Simulation summary

DFT-PBEsol run on ErIrSi₃ (I4mm), -0.8% uniaxial deformation along [001] finished: strain averaged over the two transverse directions = 0.291 %
hybrid DFT (HSE06) run on Hf₃NbCN₃ (Amm2), -1.5% biaxial strain parallel to (001) finished: near-Fermi-level density of states (DOS, window half-width ≈ 0.2 eV) = 0.240 states/eV per atom, strain energy = 11.66 meV per atom, average of the two in-plane principal stresses (tension taken as positive) = -11.28 GPa
DD-PBE0 run on Hf₅SnN₈ (F-43m) finished: calculated electronic band gap = 1.88 eV
PBE+U run on K₅FeO₄ (Pmmn) finished: mean atomic volume = 20.6 Å³/atom